Computed values

With PET-OMat-S (machine-learned potential), we obtain for Hg$_{4}$CBr$_{4}$ (space group I4/mmm) (remark: without LO-TO splitting) a maximum zone-center phonon frequency (no LO-TO splitting) of 353 cm^-1.
Calculations on In$_{2}$SbI (space group P6$_{3}$mc) (biaxial ε$_{∥}$ = +2%, (0001) plane) with PBE+D3(BJ) yield a lattice strain perpendicular to the (0001) planes of -1.456 %.
With DFT-PBEsol, we obtain for FeNi3B2 (space group Fmm2) (+3% uniaxial strain along [010], other dimensions held) (remark: not the ground state) a magnetization M of 0.36 μ_B/atom.
Calculations on Ga$_{3}$Se$_{2}$S (space group Cm) with PBE+D3(BJ) yield a nearest-neighbor distance averaged over all atoms of 2.406 Å, a unit cell dimension a of 18.99 Å, a lattice constant b of 3.714 Å, a c of 8.991 Å, a conventional unit-cell parameter β of 117.3 degrees and a mean distance d$_{avg}$ of the 4 nearest atoms from the Ga site of 2.435 Å.
Calculations on zirconium ditelluride (ZrTe$_{2}$) (space group P6$_{3}$/mmc) with rVV10 (remark: doubtful) yield an electronic DOS in a window of about ±0.2 eV centered on the Fermi energy of 0.321 states/eV per atom.
With DFT-r2SCAN, we obtain for MgFeCr4O8 (space group Imm2) (remark: doubtful: it includes the strain energy of another functional's geometry) a heat of formation of -2.40 eV atom⁻¹.
With rev-vdW-DF2, we obtain for ReMo$_{3}$S$_{4}$Te$_{4}$ (space group Pm) (at p = 1 GPa) an average volume per atom of 20.8 Å³ per atom.
With r²SCANh, we obtain for tetragonal lead titanate a calculated band-gap energy of 3.05 eV.
With DFT-PBE, we obtain for CeGa$_{3}$O$_{4}$ (space group Amm2) (at p = 15 GPa) a ρ of 7.061 g/cc, a nearest-neighbor distance averaged over all atoms of 2.050 Å and a mean distance d$_{avg}$ of the 4 nearest atoms from the Ga site of 2.087 Å.
With PET-MAD-S 1.6 (machine-learned potential), we obtain for In2GaAlN4 (space group P21) (+1.5% shear strain between [100] and [010]) an energy relative to the unstrained structure of 0.592 meV/atom and a shear stress σ$_{s}$ of 1.030 GPa.
Calculations on ordered In$_{0.5}$Al$_{0.5}$N (space group Pna2$_{1}$) with PET-OMAD-S (machine-learned potential) yield a structural energy difference relative to the I$\bar{4}$2d form of -17.05 meV/atom.
With HSE06@PBE, we obtain for WCs$_{4}$TeO$_{6}$ (space group P3) a calculated band-gap energy of 3.31 eV.
With HSE06@PBE, we obtain for vacancy-ordered double perovskite rubidium hexabromostannate (space group Fm$\bar{3}$m) a calculated direct gap E$_{g}$,dir of 2.308 eV.
Calculations on GaIn$_{5}$P$_{6}$ (space group P3m1) (-0.75% uniaxial deformation along [0001]) with GFN1-xTB (tight binding) yield an average volume per atom of 25.7 Å³ per atom.
Calculations on AlB$_{3}$N$_{3}$P (space group P3m1) with PBE+D3(BJ) yield a unit cell dimension a of 2.826 Å, a c of 12.29 Å, a ρ of 2.586 g/cc and a nearest-neighbor distance averaged over all atoms of 1.676 Å.
Calculations on ordered ZnS$_{0.2}$Se$_{0.8}$ (space group R3m) with DFT-PBEsol yield an average volume per atom of 21.7 Å³ per atom.
With DFT-PBE, we obtain for Co$_{3}$Rh$_{2}$La$_{8}$ (space group Pm$\bar{3}$m) an average volume per atom of 26.9 Å³ per atom.
With PET-OMat-S (machine-learned potential), we obtain for Ni$_{4}$PtCoFe$_{2}$ (space group Pmmm) a lowest optical phonon frequency at Γ (imaginary shown as negative) of 115.8 cm^-1.
With DFT-PBE, we obtain for AlInB$_{2}$P$_{4}$ (space group R3m) (remark: doubtful: the result may have an error that comes from the set-up or the analysis) a mean first-shell distance ⟨R⟩ for the P site of 2.187 Å.
Calculations on a sheet of Sc5SbSe9 with DFT-PBEsol yield a nearest-neighbor distance averaged over all atoms of 2.635 Å, a thickness excluding van der Waals radii of 6.486 Å, a unit cell dimension a of 3.841 Å, a lattice constant b of 20.05 Å and a mean distance d$_{avg}$ of the 6 nearest atoms from the Sc site of 2.706 Å.
Calculations on sodium iron trifluoride (NaFeF$_{3}$) (space group Cmcm) with DFT-PBEsol yield a heat of formation of -2.21 eV atom⁻¹.
With PET-OMat-S+D3(BJ) (machine-learned potential), we obtain for BeGa2O4 (space group P21/m) (+1.2% biaxial strain in the (001) plane) (remark: without LO-TO splitting) a maximum zone-center phonon frequency (no LO-TO splitting) of 825 cm^-1.
With DFT-PBEsol, we obtain for LaLuY2O6 (space group Pm) (-3% uniaxial strain along [010], other dimensions held) a calculated band-gap energy of 3.88 eV.
With DFT-r2SCAN, we obtain for Mn$_{2}$Rb$_{2}$CsF$_{7}$ (space group I4/mmm) a magnetization M of 0.00 μ_B/atom.